Simulation summary

Within HSE06, the (H_i–V_Ga) defect complex in monoclinic gallium sesquioxide (charge -1, spin 1/2, on the Ga site with 4 O at a mean 1.84 Å, about Cs symmetry, nucleus: Ga with 4 O at 1.83 to 1.87 Å, 3.24 Å from the atom with the most spin, mean of 2 alike) is found to have a quadrupole coupling eQVzz/h of ⁶⁹Ga of 15.2 MHz, a field-gradient asymmetry η of 0.59 and a net spin on the atom (in its Voronoi cell) of -0.001 electrons. The reaction O-H* + HfCp2Me2 → O-Hf(C5H5)2Me* + CH4 (HfCp2Me2 = bis(cyclopentadienyl)dimethylhafnium) on amorphous SiO2 with 4.1 OH per 100 Å² of surface (surface cell area 1.45 nm²) was studied in r2SCAN+rVV10 (remark: one patch of a glass that a learned potential made; the slab has a lower form), where its length of the new Hf-O bond in the product equals 2.06 Å. Within binary-encounter-Bethe (BEB) theory on Hartree-Fock orbitals with an ωB97M-V threshold, gaseous VO(OMe)3 (name: trimethoxooxovanadium) (remark: not checked against measurements; Hartree-Fock's electronic state may differ from DFT's) is found to have a peak total electron-impact ionization cross section of 16.5 Å² and an electron energy at the peak of the ionization cross section of 91 eV. tetragonal (P42/nmc) Hf0.5Zr0.5O2 with Ga on 6.25% of the cation sites and compensating vacancies on 1.56% of the O sites (clamped to the polar phase's (111) plane at +3% biaxial strain, in its own lowest orientation, one quasi-random Hf15Zr15Ga2O63 cell) was studied in r2SCAN+rVV10 (remark: the tetragonal cell is distorted, and is tetragonal only on average), where its mean Bader charge of Ga equals 1.99 e, its mean Bader charge of Hf equals 2.72 e, its mean Bader charge of Zr equals 2.70 e and its mean Bader charge of O equals -1.35 e. The reaction N-H* + Sn(NMe2)4 → N-Sn(NMe2)3* + HNMe2 (first ligand exchange) on AlN(10-10) passivated with NH2 on Al and H on N, one on each top-layer atom (0.93 nm² supercell) was studied in ωB97M-V//r2SCAN+rVV10 (remark: not checked against measurements), where its adsorption energy before reaction (negative if bound) equals -0.94 eV, its reaction energy (from the separated reactants to the separated products) equals -0.49 eV, its reaction energy (from the separated reactants to the separated products, at the best site found) equals -0.85 eV, its reaction energy (from the separated reactants to the adsorbed products, before desorption) equals -0.66 eV and its desorption energy of the gaseous product equals 0.17 eV. Within HSE06 ΔSCF on r2SCAN geometries, an O atom (neighbours Ga at 1.85 Å (which has 4 O), Ga at 2.04 Å (5 O), Ga at 2.19 Å (5 O), In at 2.19 Å (7 O)) in amorphous InGaZnO4 (cooled at 3 K/ps) (defect-free, quenched sample 7) (remark: not checked against measurements; a learned potential made the glass) is found to have a core-level O 1s binding-energy shift (relative to its element's mean in the defect-free film) of -0.22 eV. Within transition-state theory on r2SCAN+rVV10 (no better than guessing on published processes), the initial uptake of MoCl5 after the inhibitor 3-hexyne (100 Pa; a full layer wherever it stays) on clean Mo(110) vs. methylated amorphous SiO2 as a proxy for SiOCH, with Si-CH3 and OH densities of 2.8 and 1.4 nm⁻² (precursor pressure at the surface 10 Pa) (remark: this method missed its lab check on sticking probabilities; first steps on ideal surfaces, not a film's selectivity; one patch of a glass that a learned potential made; the limits are for a further step that takes 1 s or no time; the slab may have a lower form; this approach missed its lab check on selectivity; uptake on Mo(110) is rough) is found to have a lower limit of log10 of the uptake rate on Mo(110) over that on SiOCH (400 °C) of 1.3, a lower limit of log10 of the uptake rate on Mo(110) over that on SiOCH (550 °C) of -1.4, a upper limit of log10 of the uptake rate on Mo(110) over that on SiOCH (400 °C) of 3.7 and a upper limit of log10 of the uptake rate on Mo(110) over that on SiOCH (550 °C) of 3.8. the gas-phase dissociation GaCl(AsH3)⁺ → GaCl + AsH3⁺ was studied in ωB97M-V//ωB97X-D3(BJ) (remark: not checked against measurements), where its dissociation energy at 0 K equals 1.36 eV. W diffusing by the vacancy mechanism in tantalum disilicide in P6222, No. 180 (replacing tantalum, with a tantalum-site vacancy as its partner) was studied in RPBE on r2SCAN geometries (remark: not checked against measurements), where its solute-vacancy binding energy (positive if they attract) equals 0.19 eV. Hf(OMe)4 adsorbed on bare Mo(110) (non-dissociative adsorption, θ = 0.89 nm⁻²) was studied in r2SCAN+rVV10, where its deformation energy of the surface equals 0.42 eV, its deformation energy of the adsorbate equals 3.04 eV, its interaction energy of the deformed adsorbate and surface equals -6.75 eV and its nonlocal dispersion term of the adsorption energy equals -0.93 eV. a C dangling bond back-bonded to three Si atoms near the interface of SiO2 on the polar faces of 4H-SiC (model 2) (distance from interface 2 1.0 Å, within 4H-SiC, (000-1) C-face in contact with SiO2) was studied in HSE06 (remark: one site in one model), where its net spin moment (charge state +1) equals 0.00 μB, its length of the C atom's shortest bond, to Si (charge state +1) equals 1.863 Å and its intrinsic atomic orbital (IAO) charge of the C atom (charge state +1) equals -0.60 e. chd adsorbed on Si-terminated tetragonal WSi2(112) (chd: 1,3-cyclohexadiene) was studied in rev-vdW-DF2 (remark: this method missed its lab check on binding energies), where its harmonic free energy of adsorption at 10 Pa (200 °C) equals -0.70 eV, its harmonic free energy of adsorption at 10 Pa (300 °C) equals -0.41 eV and its harmonic free energy of adsorption at 10 Pa (400 °C) equals -0.12 eV.